Computed values

Task: estimate the RPBE on r²SCAN+rVV10 geometries result for a short-circuited RuAl(110)/Hf₀.₅Zr₀.₅O₂(001)/RuAl(110) capacitor with a ferroelectric Pca2_1 film (8 cation planes thick, ordered alloy, CsCl-type RuAl strained to fit the film, abrupt single-domain model, polarization counted from cubic fluorite, with 1/2 O added and 1/2 H added for each outermost cation at its top interface, polarized away from the top interface) (remark: not checked against measurements; includes any change in the interface's reconstruction).
Answer: interfacial OH formation energy relative to the stoichiometric interface, with O₂ and H₂ at 0 K and no corrections -2.98 eV per OH added